Simulation summary

Q: What does transition-state theory on r2SCAN+rVV10 give for the reaction Si-H* + SiHCl3 → Si-Cl* + SiH2Cl2 (ligand's swap with surface hydrogen) on dimerized silicon (100)-(2×1) with one Si–H bond per dimer atom (in-plane supercell area of 1.18 nm²) (remark: not checked against measurements)?
A: The log10(k/s⁻¹) from the adsorbed state at 300 °C is -1.3 and the log10(k/s⁻¹) from the adsorbed state at 400 °C is 0.8.

Task: estimate the transition-state theory on RPBE//r2SCAN+rVV10 result for the reaction Te (adatom) + Si (top layer) → Te (top layer) + Si (adatom) (an adatom's exchange into the top layer) on clean Si(001)-2×1, strained by −3.0% in its plane (2.22 nm² cell) (remark: not checked against measurements).
Answer: log10 k (k in s⁻¹) at 400 °C 0.7, log10 k (k in s⁻¹) at 600 °C 3.5, log10 k (k in s⁻¹) at 800 °C 5.3 and log10 k (k in s⁻¹) at 1000 °C 6.5

Task: estimate the transition-state theory on rev-vdW-DF2//r2SCAN+rVV10 result for the reaction Si2H6(g) → SiH3* + SiH3* (dissociative adsorption) at neighbouring atoms of two dimers in one row (bare Ge and bare Ge) on otherwise H-covered Si(001) with a (2×1) reconstruction (A = 2.36 nm² per surface cell) (remark: r2SCAN+rVV10 missed its lab check on barriers).
Answer: log10(k/s⁻¹) from the adsorbed state at 800 °C 10.3 and log10(k/s⁻¹) from the adsorbed state at 1000 °C 10.4

Q: What does transition-state theory on rev-vdW-DF2//r2SCAN+rVV10 give for the reaction O-H* + O-Hf(NEtMe)3* → (O)2Hf(NEtMe)2* + HNEtMe (later ligand exchange; following O-H* + Hf(NEtMe)4 → O-Hf(NEtMe)3* + HNEtMe; the grafted Hf is bonded to one O and one OH of the surface) on La2O3 (0001) (hexagonal, hydroxylated, 10.0 OH/nm²) (A = 1.20 nm² per surface cell) (remark: r2SCAN+rVV10 missed its lab check on barriers)?
A: The log10 k (k in s⁻¹) at 100 °C is 10.1, the log10 k (k in s⁻¹) at 200 °C is 10.7, the log10 k (k in s⁻¹) at 300 °C is 11.1 and the log10 k (k in s⁻¹) at 400 °C is 11.3.

Q: What does transition-state theory on r2SCAN+rVV10 give for the reaction Sn (second layer) + Si (top layer) → Sn (top layer) + Si (second layer) (direct exchange between the top two layers; the two bonded atoms swap places directly, with no adatom or vacancy to help) on H-terminated Si(001)-(2×1) under +1.5% in-plane strain (A = 2.44 nm² per surface cell) (remark: not checked against measurements)?
A: The log10 k (k in s⁻¹) at 400 °C is -7.7, the log10 k (k in s⁻¹) at 600 °C is -2.6, the log10 k (k in s⁻¹) at 800 °C is 0.6 and the log10 k (k in s⁻¹) at 1000 °C is 2.7.

Q: What does transition-state theory on RPBE//r2SCAN+rVV10 give for the reaction Cl* + H* → HCl(g) (recombinative desorption) at the two atoms of one dimer (Si-Cl and Si-H) on otherwise clean Si(001)-2×1, with one As atom in the nearest like top site that isn't bonded to the site (2.36 nm² cell) (remark: r2SCAN+rVV10 missed its lab check on barriers; the products lie above the transition state; the saddle may be that of another motion)?
A: The log10 k (k in s⁻¹) at 400 °C is -4.0, the log10 k (k in s⁻¹) at 600 °C is 0.3, the log10 k (k in s⁻¹) at 800 °C is 3.0 and the log10 k (k in s⁻¹) at 1000 °C is 4.9.

Q: What does transition-state theory on rev-vdW-DF2//r2SCAN+rVV10 give for the reaction In(CH3)2* → InCH3* + CH3* (decomposition of an adsorbed fragment; the group's CH3 moves to a surface Ge atom that is bonded to its site, and its In atom bonds to a surface Ge atom that is two bonds from its site) at neighbouring atoms of two dimers in one row (Ge-In(CH3)2 and Ge-CH3) on otherwise bare Ge(001)-(2×1) (A = 2.56 nm² per surface cell) (remark: r2SCAN+rVV10 missed its lab check on barriers; a lower path may exist; the surface rearranged as it relaxed)?
A: The log10 k (k in s⁻¹) at 300 °C is 6.2, the log10 k (k in s⁻¹) at 400 °C is 7.1 and the log10 k (k in s⁻¹) at 500 °C is 7.7.

Task: estimate the transition-state theory on rev-vdW-DF2//r2SCAN+rVV10 result for the reaction Sn (adatom) + Ga (top layer) → Sn (top layer) + Ga (adatom) (an adatom's exchange into the top layer) on clean GaAs (110) (A = 1.35 nm² per surface cell) (remark: not checked against measurements).
Answer: log10 k (k in s⁻¹) at 400 °C 5.6, log10 k (k in s⁻¹) at 550 °C 7.0 and log10 k (k in s⁻¹) at 700 °C 7.9

Task: estimate the transition-state theory on ωB97M-V//r2SCAN+rVV10 with a CCSD(T) cluster correction result for the reaction O-SiMe2(NMe2)* + H2O + H2O → O-SiMe2(OH)* + HNMe2 + H2O (co-reactant's ligand exchange; following O-H* + SiMe2(NMe2)2 → O-SiMe2(NMe2)* + HNMe2; the grafted Si is bonded to one O of the surface) on hydroxylated (101) surface of α-cristobalite SiO2, 4.9 OH nm⁻², all single silanols (A = 1.63 nm² per surface cell) (remark: r2SCAN+rVV10 missed its lab check on barriers).
Answer: log10(k/s⁻¹) from the adsorbed state at 100 °C 1.9, log10(k/s⁻¹) from the adsorbed state at 200 °C 4.2, log10(k/s⁻¹) from the adsorbed state at 300 °C 5.6 and log10(k/s⁻¹) from the adsorbed state at 400 °C 6.7

Q: What does transition-state theory on r2SCAN+rVV10 give for the etch step *AuF2 + *F → AuF3(g) (the Au is an adatom, and takes F from the terrace) on Au(111) with 3.4 F per nm² on its terrace (1.16 nm² cell) (remark: not checked against measurements; a higher saddle may lie on the way; the products lie above the transition state)?
A: The log10 k for crossing the barrier at 25 °C (k in s⁻¹) is -2.3, the log10 k for crossing the barrier at 250 °C (k in s⁻¹) is 3.8 and the log10 k for crossing the barrier at 600 °C (k in s⁻¹) is 7.1.

Q: What does transition-state theory on RPBE//r2SCAN+rVV10 give for the reaction O-H* + O-GaMe2* → (O)2GaMe* + CH4 (later ligand exchange; following O-H* + GaMe3 → O-GaMe2* + CH4; the grafted Ga is bonded to one O and one OH of the surface) on hydroxylated cubic bixbyite In2O3(111) with 3.4 bridging OH groups per nm² (A = 1.78 nm² per surface cell) (remark: r2SCAN+rVV10 missed its lab check on barriers; a lower path may exist; may be largely strain)?
A: The log10 k (k in s⁻¹) at 100 °C is -4.5, the log10 k (k in s⁻¹) at 200 °C is -0.9, the log10 k (k in s⁻¹) at 300 °C is 1.5 and the log10 k (k in s⁻¹) at 400 °C is 3.2.

Task: estimate the transition-state theory on r2SCAN+rVV10 result for the etch step *OH + *OH → *O + H2O(g) (H2O forming from OH and a neighbouring OH; once the site has reacted with 2 HCl) on bare anatase TiO2(101) surface (surface area of 1.16 nm² per cell) (remark: not checked against measurements; the initial surface may have a lower form; the products lie above the transition state).
Answer: log10 k for crossing the barrier at 25 °C (k in s⁻¹) 0.1, log10 k for crossing the barrier at 250 °C (k in s⁻¹) 5.3 and log10 k for crossing the barrier at 600 °C (k in s⁻¹) 8.1

Q: What does transition-state theory on rev-vdW-DF2//r2SCAN+rVV10 give for the etch step *WO2Cl + *Cl → WO2Cl2(g) (the W is an adatom, and takes Cl from the terrace) on W(110) with 0.9 Cl per nm² on its terrace (1.13 nm² cell) (remark: not checked against measurements; a higher saddle may lie on the way; the products lie above the transition state)?
A: The log10 of the rate constant (s⁻¹) from an intermediate at 25 °C is -0.7, the log10 of the rate constant (s⁻¹) from an intermediate at 250 °C is 5.1 and the log10 of the rate constant (s⁻¹) from an intermediate at 600 °C is 8.1.

Q: What does transition-state theory on HSE06-D3(BJ)//r2SCAN+rVV10 give for the reaction SiH3* → SiH2* + H* (decomposition of an adsorbed fragment; the group's H moves to a surface C atom that is two bonds from its site) at two neighbouring top atoms (C-SiH3 and bare C) on 4H-SiC(000-1) with all other sites capped by H (A = 0.98 nm² per surface cell) (remark: r2SCAN+rVV10 missed its lab check on barriers)?
A: The log10 k (k in s⁻¹) at 1100 °C is 10.5, the log10 k (k in s⁻¹) at 1350 °C is 10.8 and the log10 k (k in s⁻¹) at 1600 °C is 11.1.

Task: estimate the transition-state theory on HSE06-D3(BJ)//r2SCAN+rVV10 with a ωB97M-V cluster correction result for the etch step (*N)SiF3 + HF(g) + H2O(g) → *NH + H2O(g) + SiF4(g) (HF breaking the last Si-N back bond, with H2O as the proton's relay; once the site has reacted with 2 HF; the site also has a dative bond to *NH2) on Si3N4 (amorphous, surface NH2: 4.3 nm⁻², surface NH: 4.3 nm⁻²) (reactant geometry at Si: r(Si–F) = 1.61, 1.61, 1.63 Å and r(Si–N) = 1.72, 2.15 Å, scissile bond 1.72 Å, A_cell = 1.16 nm²) (remark: r2SCAN+rVV10 missed its lab check on barriers; a higher saddle may lie on the way; its edge-sharing tetrahedra may be unusually reactive; one patch of a glass that a learned potential made; one site of one small amorphous model; the surface is metastable, as it has a lower form).
Answer: log10(k/s⁻¹) for barrier crossing from the adsorbed state at 25 °C -12.2, log10(k/s⁻¹) for barrier crossing from the adsorbed state at 250 °C -2.0 and log10(k/s⁻¹) for barrier crossing from the adsorbed state at 600 °C 3.4

Task: estimate the transition-state theory on r2SCAN+rVV10 result for the reaction SiH3* + H* → SiH2* + H2(g) (elimination from an adsorbed fragment; the group's H leaves with the other site's H) at two bonded surface atoms (Ga-H and N-SiH3) on otherwise adsorbate-free GaN(10-10) surface (A = 1.32 nm² per surface cell) (remark: not checked against measurements; the products lie above the transition state).
Answer: log10 k (k in s⁻¹) at 700 °C 2.6, log10 k (k in s⁻¹) at 900 °C 4.4 and log10 k (k in s⁻¹) at 1100 °C 5.8

Task: estimate the transition-state theory on r2SCAN+rVV10 result for the etch step *MoI3 + *I → MoI4(g) (the Mo is an adatom, and takes I from the terrace) on Mo(110) with 3.6×10¹⁴ I/cm² on its terrace (surface area of 1.12 nm² per cell) (remark: not checked against measurements; the products lie above the transition state).
Answer: log10 k for crossing the barrier at 25 °C (k in s⁻¹) 8.7, log10 k for crossing the barrier at 250 °C (k in s⁻¹) 10.3 and log10 k for crossing the barrier at 600 °C (k in s⁻¹) 11.2

Task: estimate the transition-state theory on r2SCAN+rVV10 result for the ligand transfer F* + AlCl(CH3)2 → Cl* + AlF(CH3)2, which hands Cl to a top La atom (originally bonded to 9 F) on (0001) LaF3 (surface area of 1.33 nm² per cell) (remark: this method missed its lab check on barriers; a higher saddle may lie on the way; a lower path may exist; the products lie above the transition state; the saddle may be that of another motion).
Answer: log10(k/s⁻¹) from the adsorbed state at 150 °C 6.3, log10(k/s⁻¹) from the adsorbed state at 250 °C 7.6 and log10(k/s⁻¹) from the adsorbed state at 350 °C 8.5

Task: estimate the transition-state theory on r2SCAN+rVV10 result for the ligand transfer F* + Hacac → acac* + HF, which hands acac to a top Zr atom (originally bonded to 6 F) on ZrF4(100) in the β phase (surface area of 1.54 nm² per cell) (remark: this method missed its lab check on barriers; the products lie above the transition state).
Answer: log10(k/s⁻¹) from the adsorbed state at 150 °C 6.4, log10(k/s⁻¹) from the adsorbed state at 250 °C 7.7 and log10(k/s⁻¹) from the adsorbed state at 350 °C 8.5

Q: What does transition-state theory on HSE06-D3(BJ)//r2SCAN+rVV10 give for the reaction Sn (second layer) + Ge (top layer) → Sn (top layer) + Ge (second layer) (direct exchange between the top two layers; the two bonded atoms swap places directly, with no adatom or vacancy to help) on Ge(001)-(2×1):H (A = 2.56 nm² per surface cell) (remark: not checked against measurements)?
A: The log10 k (k in s⁻¹) at 300 °C is -10.7, the log10 k (k in s⁻¹) at 400 °C is -7.0 and the log10 k (k in s⁻¹) at 500 °C is -4.2.

Task: estimate the transition-state theory on rev-vdW-DF2//r2SCAN+rVV10 result for the reaction Ru(dmbd)(CO)3 → Ru(dmbd)(CO)2* + CO (neutral ligand's displacement; dmbd = 2,3-dimethylbutadiene) on hydroxylated α-Al2O3(0001) with 15.3 bridging OH/nm² (A = 1.37 nm² per surface cell) (remark: not checked against measurements).
Answer: log10(k/s⁻¹) from the adsorbed state at 100 °C -9.0, log10(k/s⁻¹) from the adsorbed state at 200 °C -4.2, log10(k/s⁻¹) from the adsorbed state at 300 °C -1.0 and log10(k/s⁻¹) from the adsorbed state at 400 °C 1.3

Q: What does transition-state theory on HSE06-D3(BJ)//r2SCAN+rVV10 give for the reaction N (adatom) + Si (top layer) → N (top layer) + Si (adatom) (an adatom's exchange into the top layer) on bare Si(001)-2×1 surface (A = 2.36 nm² per surface cell) (remark: not checked against measurements; a bare dimer is flat rather than buckled in some state; its electronic state is in doubt)?
A: The log10 k (k in s⁻¹) at 400 °C is 5.0, the log10 k (k in s⁻¹) at 600 °C is 6.8, the log10 k (k in s⁻¹) at 800 °C is 8.0 and the log10 k (k in s⁻¹) at 1000 °C is 8.8.

Task: estimate the transition-state theory on r2SCAN+rVV10 result for the etch step *TaOF2 + *F → TaOF3(g) (the Ta is an adatom, and takes F from the terrace) on Ta(110) with 3.3 F per nm² on its terrace (1.23 nm² cell) (remark: not checked against measurements; the products lie above the transition state).
Answer: log10 k for crossing the barrier at 25 °C (k in s⁻¹) -1.2, log10 k for crossing the barrier at 250 °C (k in s⁻¹) 4.9 and log10 k for crossing the barrier at 600 °C (k in s⁻¹) 8.2

Q: What does transition-state theory on rev-vdW-DF2//r2SCAN+rVV10 give for the reaction MoCl3* → MoCl2* + Cl* (further dissociation; following MoCl5 → MoCl4* + Cl* and then MoCl4* → MoCl3* + Cl*; the grafted Mo is bonded to five Co of the surface) on adsorbate-free Co(0001) (A = 0.84 nm² per surface cell) (remark: not checked against measurements; the reference surface isn't in its lowest form)?
A: The lg(k/s⁻¹), path start → TS, at 100 °C is 10.7, the lg(k/s⁻¹), path start → TS, at 200 °C is 11.1, the lg(k/s⁻¹), path start → TS, at 300 °C is 11.4 and the lg(k/s⁻¹), path start → TS, at 400 °C is 11.6.